compound	space group	theory	result
ordered SrAu2In1.5Al0.5	P-4m2	r2SCAN	partial DOS of Sr 4d states at EF per eV and Sr atom 0.51; partial DOS of Au 5d states at EF per eV and Au atom 0.082; partial DOS of In 5s states at EF per eV and In atom 0.054; partial DOS of In 5p states at EF per eV and In atom 0.58; partial DOS of Al 3p states at EF per eV and Al atom 0.49
La2RhGe6	P-3m1	r2SCAN	partial DOS of La 5d states at EF per eV and La atom 0.24; partial DOS of La 4f states at EF per eV and La atom 0.11; partial DOS of Rh 4d states at EF per eV and Rh atom 0.28; partial DOS of Ge 4s states at EF per eV and Ge atom 0.045; partial DOS of Ge 4p states at EF per eV and Ge atom 0.22
Y4Rh7Si6	Im-3m	r2SCAN	partial DOS of Y 4d states at EF per eV and Y atom 0.62; partial DOS of Rh 4d states at EF per eV and Rh atom 0.37; partial DOS of Si 3p states at EF per eV and Si atom 0.39
Ba6PdAgAu2	R3	r2SCAN	partial DOS of Ba 5d states at EF per eV and Ba atom 0.68; partial DOS of Pd 4d states at EF per eV and Pd atom 0.046; partial DOS of Ag 4d states at EF per eV and Ag atom 0.015; partial DOS of Au 5d states at EF per eV and Au atom 0.021
Mg3V2Al18	Fd-3m	r2SCAN	partial DOS of V 3d states at EF per eV and V atom 1.13; partial DOS of Al 3p states at EF per eV and Al atom 0.23
Nb6PtSb	Pm-3	r2SCAN	partial DOS of Nb 4d states at EF per eV and Nb atom 1.50; partial DOS of Pt 5d states at EF per eV and Pt atom 0.79; partial DOS of Sb 5s states at EF per eV and Sb atom 0.039; partial DOS of Sb 5p states at EF per eV and Sb atom 0.30
La2Pd3AuSb4	P-4m2	r2SCAN	partial DOS of La 5d states at EF per eV and La atom 0.35; partial DOS of La 4f states at EF per eV and La atom 0.12; partial DOS of Pd 4d states at EF per eV and Pd atom 0.22; partial DOS of Au 5d states at EF per eV and Au atom 0.078; partial DOS of Sb 5s states at EF per eV and Sb atom 0.036; partial DOS of Sb 5p states at EF per eV and Sb atom 0.30
spinel CuHf2S4	-	r2SCAN	partial DOS of Cu 3d states at EF per eV and Cu atom 0.061; partial DOS of Hf 5d states at EF per eV and Hf atom 0.92; partial DOS of S 3p states at EF per eV and S atom 0.084
La3MnAl3Sn2	P-62m	r2SCAN	partial DOS of La 5d states at EF per eV and La atom 0.64; partial DOS of La 4f states at EF per eV and La atom 0.066; partial DOS of Mn 3d states at EF per eV and Mn atom 0.70; partial DOS of Al 3p states at EF per eV and Al atom 0.17; partial DOS of Sn 5s states at EF per eV and Sn atom 0.014; partial DOS of Sn 5p states at EF per eV and Sn atom 0.21
Ti3Cu5	Fmmm	r2SCAN	partial DOS of Ti 3d states at EF per eV and Ti atom 1.29; partial DOS of Cu 3d states at EF per eV and Cu atom 0.14
MnAu6Zn8	R-3	r2SCAN	partial DOS of Mn 3d states at EF per eV and Mn atom 0.32; partial DOS of Au 5d states at EF per eV and Au atom 0.050; partial DOS of Zn 3d states at EF per eV and Zn atom 0.006
Ca2Pd4Ge3Bi	P-4m2	r2SCAN	partial DOS of Ca 3d states at EF per eV and Ca atom 0.31; partial DOS of Pd 4d states at EF per eV and Pd atom 0.25; partial DOS of Ge 4s states at EF per eV and Ge atom 0.050; partial DOS of Ge 4p states at EF per eV and Ge atom 0.53; partial DOS of Bi 6s states at EF per eV and Bi atom 0.069; partial DOS of Bi 6p states at EF per eV and Bi atom 0.36
Rb2TlPa3Se8	Cm	r²SCAN+rVV10	partial DOS of Tl 6s states at EF per eV and Tl atom 0.001; partial DOS of Tl 6p states at EF per eV and Tl atom 0.012; partial DOS of Pa 6d states at EF per eV and Pa atom 0.062; partial DOS of Pa 5f states at EF per eV and Pa atom 1.47; partial DOS of Se 4p states at EF per eV and Se atom 0.012
V3NiP2	Pm	r2SCAN	partial DOS of V 3d states at EF per eV and V atom 1.02; partial DOS of Ni 3d states at EF per eV and Ni atom 0.44; partial DOS of P 3p states at EF per eV and P atom 0.083
ScHf2Rh3	P4/mmm	r2SCAN	partial DOS of Sc 3d states at EF per eV and Sc atom 0.54; partial DOS of Hf 5d states at EF per eV and Hf atom 0.77; partial DOS of Rh 4d states at EF per eV and Rh atom 0.66
TiNbNi	Fmmm	r2SCAN	partial DOS of Ti 3d states at EF per eV and Ti atom 1.18; partial DOS of Nb 4d states at EF per eV and Nb atom 0.71; partial DOS of Ni 3d states at EF per eV and Ni atom 0.29
ScRhPtCu	Pmmm	r2SCAN	partial DOS of Sc 3d states at EF per eV and Sc atom 0.33; partial DOS of Rh 4d states at EF per eV and Rh atom 0.70; partial DOS of Pt 5d states at EF per eV and Pt atom 0.27; partial DOS of Cu 3d states at EF per eV and Cu atom 0.16
Hf4NSe5	C2/m	r2SCAN	partial DOS of Hf 5d states at EF per eV and Hf atom 0.48; partial DOS of N 2p states at EF per eV and N atom 0.033; partial DOS of Se 4p states at EF per eV and Se atom 0.12
RhCu	P4/nmm	r2SCAN	partial DOS of Rh 4d states at EF per eV and Rh atom 1.41; partial DOS of Cu 3d states at EF per eV and Cu atom 0.19
Hf2Cu2Sn	Cmmm	r2SCAN	partial DOS of Hf 5d states at EF per eV and Hf atom 1.26; partial DOS of Cu 3d states at EF per eV and Cu atom 0.21; partial DOS of Sn 5s states at EF per eV and Sn atom 0.028; partial DOS of Sn 5p states at EF per eV and Sn atom 0.25
Sr2AgAu4Zn3	P-4m2	r2SCAN	partial DOS of Sr 4d states at EF per eV and Sr atom 0.53; partial DOS of Ag 4d states at EF per eV and Ag atom 0.041; partial DOS of Au 5d states at EF per eV and Au atom 0.065; partial DOS of Zn 3d states at EF per eV and Zn atom 0.006
La3Rh2Pt2Ge4	Immm	r2SCAN	partial DOS of La 5d states at EF per eV and La atom 0.76; partial DOS of La 4f states at EF per eV and La atom 0.084; partial DOS of Rh 4d states at EF per eV and Rh atom 0.37; partial DOS of Pt 5d states at EF per eV and Pt atom 0.24; partial DOS of Ge 4s states at EF per eV and Ge atom 0.017; partial DOS of Ge 4p states at EF per eV and Ge atom 0.43
Zn11Sn	I41/amd	r2SCAN	partial DOS of Zn 3d states at EF per eV and Zn atom 0.005; partial DOS of Sn 5s states at EF per eV and Sn atom 0.010; partial DOS of Sn 5p states at EF per eV and Sn atom 0.33
Sc3FeSn3	C2/m	r2SCAN	partial DOS of Sc 3d states at EF per eV and Sc atom 0.72; partial DOS of Fe 3d states at EF per eV and Fe atom 0.78; partial DOS of Sn 5s states at EF per eV and Sn atom 0.009; partial DOS of Sn 5p states at EF per eV and Sn atom 0.19
Sc3MgIn	Cmcm	r2SCAN	partial DOS of Sc 3d states at EF per eV and Sc atom 0.86; partial DOS of In 5s states at EF per eV and In atom 0.006; partial DOS of In 5p states at EF per eV and In atom 0.18
Y6Ru2Cu	Immm	r2SCAN	partial DOS of Y 4d states at EF per eV and Y atom 0.84; partial DOS of Ru 4d states at EF per eV and Ru atom 0.45; partial DOS of Cu 3d states at EF per eV and Cu atom 0.11
SrBeAs2	Fmm2	r2SCAN	partial DOS of Sr 4d states at EF per eV and Sr atom 0.010; partial DOS of As 4s states at EF per eV and As atom 0.001; partial DOS of As 4p states at EF per eV and As atom 0.010
Rh4Zn5Ge	C2/m	r2SCAN	partial DOS of Rh 4d states at EF per eV and Rh atom 0.36; partial DOS of Zn 3d states at EF per eV and Zn atom 0.011; partial DOS of Ge 4s states at EF per eV and Ge atom 0.051; partial DOS of Ge 4p states at EF per eV and Ge atom 0.28
Ca3Cu8Ga	R3m	r2SCAN	partial DOS of Ca 3d states at EF per eV and Ca atom 0.44; partial DOS of Cu 3d states at EF per eV and Cu atom 0.11; partial DOS of Ga 4s states at EF per eV and Ga atom 0.064; partial DOS of Ga 4p states at EF per eV and Ga atom 0.68
Y2ScPt9	P4/mmm	r2SCAN	partial DOS of Y 4d states at EF per eV and Y atom 0.28; partial DOS of Sc 3d states at EF per eV and Sc atom 0.28; partial DOS of Pt 5d states at EF per eV and Pt atom 0.77
Sc3Ni4Ge2Si2	Immm	r2SCAN	partial DOS of Sc 3d states at EF per eV and Sc atom 0.60; partial DOS of Ni 3d states at EF per eV and Ni atom 0.61; partial DOS of Ge 4s states at EF per eV and Ge atom 0.009; partial DOS of Ge 4p states at EF per eV and Ge atom 0.37; partial DOS of Si 3p states at EF per eV and Si atom 0.29
Sc3BBi	Cmmm	r2SCAN	partial DOS of Sc 3d states at EF per eV and Sc atom 0.65; partial DOS of B 2p states at EF per eV and B atom 0.11; partial DOS of Bi 6s states at EF per eV and Bi atom 0.007; partial DOS of Bi 6p states at EF per eV and Bi atom 0.051